LAK ΔSCF on r²SCAN geometries gives an O atom (of a hydroxyl; neighbours In at 2.22 Å (which has 6 O), In at 2.25 Å (6 O), Zn at 2.32 Å (5 O); H at 0.976 Å; 0.98 Å from the defect) at interstitial H (charge +1; as a hydroxyl; nearest metals Zn at 2.3 Å, In at 2.7 Å, In at 2.7 Å, In at 2.8 Å and Zn at 3.0 Å) in amorphous phase of InGaZnO4 (3 K/ps quench) (remark: a learned potential made the glass; without the cell's charged background, about 0.2 eV higher per unit of positive charge) an EB(O 1s) − ⟨EB(O 1s, defect-free film)⟩ of 1.16 eV.

HSE06 ΔSCF on r²SCAN geometries gives a complex of a Mg dopant on a Ga site and H at an interstitial site in monoclinic Ga2O3 (charge 0, on the Ga site with 6 O at 1.94 to 2.07 Å, atom: O with 1 H at 0.98 Å, 2 Ga at 1.91 to 2.09 Å and 1 Mg at 2.19 Å, 1.0 Å from the defect) (remark: such values missed their lab check) an O 1s BE shift referenced to the same crystallographic site in the pristine host of 2.06 eV and an O 1s core-level binding energy shift relative to the average over O sites in the perfect crystal of 1.83 eV.

LAK ΔSCF on r²SCAN geometries predicts that an added O atom (bonded to 2 Ti at 1.94 to 2.03 Å and 1 Hf at 1.99 Å; 1.7 Å into the monoclinic HfO2(010) from the electrode's outer plane) at interstitial O (1.7 Å into the monoclinic HfO2(010) from the electrode's outer plane) in a stack of TiN(001)/monoclinic HfO2(010)/TiN(001) capacitor with excess oxygen (3.7 atoms/nm²) (remark: atoms' shifts narrowly missed their lab check; one small model of the interface; includes a wider rearrangement of the stack; the shift's zero is unsure by a few tenths of an eV) has an oxygen 1s core-electron binding energy relative to its average between 3 and 5.5 Å from the metal in defect-free monoclinic HfO2(010) of -0.90 eV.

HSE06 ΔSCF on r²SCAN geometries predicts that an O atom (neighbours Zn at 1.85 Å (which has 3 O), Zn at 1.99 Å (4 O), In at 2.25 Å (6 O); 3.67 Å from the defect) at interstitial H (charge -1; as H on metal; nearest metals In at 1.8 Å, In at 2.5 Å, In at 2.9 Å, In at 3.2 Å and Zn at 3.3 Å) in non-crystalline In–Ga–Zn oxide with [In]:[Ga]:[Zn] = 2:1:3 (remark: not checked against measurements; a learned potential made the glass; usually not the lowest form at this charge; without the cell's charged background, about 0.2 eV higher per unit of positive charge) has an EB(O 1s) − ⟨EB(O 1s, defect-free film)⟩ of -0.38 eV.

HSE06 ΔSCF predicts that an O atom (bonded to 3 Ga at 1.87 to 1.92 Å; 3.0 Å from the defect's centre; 4.6 Å into the amorphous InGaZnO4 from the interface) at an O vacancy (charge +2; 6.5 Å into the amorphous InGaZnO4 from the interface) in a stack of amorphous InGaZnO4 with an amorphous HfO2 overlayer (remark: atoms' shifts narrowly missed their lab check; one small model of the interface) has a ΔBE (O 1s, same atom, with defect minus without) of 0.26 eV.

r²SCAN ΔSCF on HSE06 geometries predicts that an O atom (bonded to 2 Si at 1.60 Å with an angle of 161°; 6.9 Å into the amorphous HfSiO4 from the interface) in a stack of HfSiO4/Si(001) interface (remark: atoms' shifts narrowly missed their lab check; one small model of the interface) has an EB − ⟨EB⟩ for O 1s (average taken inside the amorphous HfSiO4) of 0.91 eV.

LAK ΔSCF on r²SCAN geometries predicts that an O atom (of a hydroxyl; neighbours In at 2.18 Å (which has 6 O), In at 2.23 Å (5 O), In at 2.36 Å (6 O); H at 0.984 Å; 0.98 Å from the defect) at interstitial H (charge +1; as a hydroxyl; nearest metals In at 2.5 Å, In at 2.6 Å, In at 2.9 Å, In at 3.1 Å and In at 3.3 Å) in In2O3 in the amorphous phase (remark: a learned potential made the glass; the structure isn't a minimum in HSE06; without the cell's charged background, about 0.2 eV higher per unit of positive charge) has an EB(O 1s) − ⟨EB(O 1s, defect-free film)⟩ of 2.24 eV.

r²SCAN ΔSCF on HSE06 geometries predicts that an O atom (bonded to 1 Si at 1.61 Å and 1 Al at 1.72 Å with an angle of 124°; 0.2 Å into the amorphous SiO2 from the interface) in a stack of amorphous SiO2 with an amorphous Al2O3 overlayer (remark: atoms' shifts narrowly missed their lab check; one small model of the interface; includes this model's interface dipole) has an EB − ⟨EB⟩ for O 1s (average taken inside the amorphous Al2O3) of 0.07 eV.

HSE06 ΔSCF on r²SCAN geometries gives an O atom (of a hydroxyl; neighbours In at 2.17 Å (which has 5 O), In at 2.20 Å (6 O), In at 2.31 Å (6 O); H at 0.971 Å; 0.97 Å from the defect) at interstitial H (charge -1; as a hydroxyl; nearest metals In at 2.5 Å, In at 2.6 Å, In at 2.8 Å, In at 2.8 Å and Zn at 3.4 Å) in non-crystalline In–Ga–Zn oxide with [In]:[Ga]:[Zn] = 10:1:1 (remark: a learned potential made the glass; it may ionize in a larger cell; metals trap two of the electrons, and in HSE06 such forms are almost never as stable as charge +1; without the cell's charged background, about 0.2 eV higher per unit of positive charge) an EB(O 1s) − ⟨EB(O 1s, defect-free film)⟩ of 2.02 eV.

HSE06 ΔSCF on r²SCAN geometries gives a complex of a N dopant on an O site and H at an interstitial site in baddeleyite (ZrO2) (charge 0, on the O site with 3 Zr at 2.05 to 2.16 Å, atom: O with 4 Zr at 2.13 to 2.28 Å and 1 N at 2.60 Å, 2.6 Å from the defect) (remark: such values missed their lab check) an O 1s BE shift referenced to the same crystallographic site in the pristine host of -0.14 eV and an O 1s core-level binding energy shift relative to the average over O sites in the perfect crystal of 0.11 eV.

r²SCAN ΔSCF predicts that an O atom (of a hydroxyl; neighbours Zn at 2.03 Å (which has 5 O), In at 2.11 Å (6 O), Zn at 2.23 Å (6 O); H at 0.967 Å; 0.97 Å from the defect) at interstitial H (charge +1; as a hydroxyl; nearest metals Zn at 2.4 Å, In at 2.4 Å, Zn at 2.5 Å, Zn at 2.7 Å and Zn at 2.7 Å) in non-crystalline In–Ga–Zn oxide with [In]:[Ga]:[Zn] = 1:3:2 (remark: a learned potential made the glass; without the cell's charged background, about 0.2 eV higher per unit of positive charge) has an EB(O 1s) − ⟨EB(O 1s, defect-free film)⟩ of 1.41 eV.

HSE06 ΔSCF gives an O atom (bonded to 1 Al at 1.85 Å and 3 Zr at 2.07 to 2.52 Å; 0.6 Å into the amorphous ZrO2 from the interface) in a stack of amorphous Al2O3 with an amorphous ZrO2 overlayer (remark: atoms' shifts narrowly missed their lab check; one small model of the interface) an EB − ⟨EB⟩ for O 1s (average taken inside the amorphous ZrO2) of 0.59 eV.